Computed values

1. clean (100) surface of silicon with p(2×2) ordering of buckled dimers, surface Si atom (bonded to 3 Si, and to Si of the adsorbate; 0.3 Å below the adsorbate-free surface's top heavy atom) beside reacted SiH4 (split into SiH3 (on Si) and H (on Si)), 0.85 nm⁻² coverage: r2SCAN ΔSCF on r2SCAN+rVV10 geometries (remark: its lab check passed, but had no case like this; other products may be lower) EB(Si 2p3/2) (adsorbate-free surface E_vac = 0, calibrated to one experimental line) 104.43 eV, Si 2p3/2 binding energy shift relative to the substrate peak 0.19 eV, Si 2p3/2 BE shift from the substrate line (initial-state part only) 0.10 eV, Si 2p3/2 XPS shift due to final-state effects, measured from the substrate's own peak 0.09 eV
2. symmetric tilt grain boundary in hcp Ru with tilt axis [1-100] and grain boundary plane (22-49): DFT-r2SCAN (remark: this method missed its lab check) γGB 2.212 J/m^2, area-normalized excess volume 0.31 Å